Simulation summary

Within DFT-PBEsol, monoclinic AgCdGaTe$_{3}$ in Cc, No. 9 is found to have an energy of formation of -0.26 eV per atom.
Within DFT (LDA), tetragonal Pt$_{12}$Ni$_{3}$Cu in P4/mmm, No. 123 (remark: doubtful: it includes the strain energy of another functional's geometry) is found to have an energy of formation of -0.07 eV per atom.
Within SCAN+rVV10, AlSnS2 in R-3m (remark: doubtful: it includes the strain energy of another functional's geometry) is found to have an energy of formation of -0.90 eV per atom.
Within DFT-HSE06, tetragonal Cs$_{2}$CaI$_{4}$ in I4/mmm, No. 139 is found to have an energy of formation of -1.83 eV per atom.
orthorhombic Sr$_{2}$ZnSb$_{2}$ in Ibam, No. 72 was studied in AM05 (remark: doubtful: it includes the strain energy of another functional's geometry), where its energy of formation equals -0.85 eV per atom.
An atomically thin sheet of rhombohedral VSb$_{3}$Se$_{8}$ in R$\bar{3}$m, No. 166 (1 monolayer) was studied in r2SCAN+D3(BJ), where its energy of formation equals -0.30 eV per atom.
Within DFT-r2SCAN, tetragonal Hf$_{5}$AlPb$_{2}$ in I4/mcm, No. 140 is found to have an energy of formation of -0.27 eV per atom.
LaIr2SnSb in P4/nmm was studied in MACE-MPA-0 (machine-learned potential), where its energy of formation equals -0.67 eV per atom.
orthorhombic ScTeSe in Cmcm, No. 63 was studied in DFT-HSE06 (remark: doubtful: it includes the strain energy of another functional's geometry), where its energy of formation equals -1.41 eV per atom.
Within PET-OMAD-S (machine-learned potential), orthorhombic CdZn$_{2}$STe$_{2}$ in Imm2, No. 44 is found to have an energy of formation of -0.47 eV per atom.
rhombohedral Ba$_{8}$Pt$_{3}$S in R$\bar{3}$m, No. 166 was studied in mBEEF (remark: doubtful: it includes the strain energy of another functional's geometry), where its energy of formation equals -0.91 eV per atom.
P2 S4 Sc8 Se1 Te1 in C2/m was studied in DFT-PBEsol, where its energy of formation equals -1.71 eV per atom.